DFT results

With DFT-PBE, we obtain for B2O3 (space group C2) a magnetic moment of 0.00 μB per atom.
With r2SCAN+U, we obtain for CrRuBr3Cl3 (space group R3) a magnetic moment of 0.00 μB per atom.
With r2SCAN+rVV10, we obtain for GeC4F2 (space group P21, monoclinic) a magnetic moment of 0.00 μB per atom.
With r2SCANh, we obtain for TaSrO2N (space group Pmc21, orthorhombic) a magnetic moment of 0.00 μB per atom.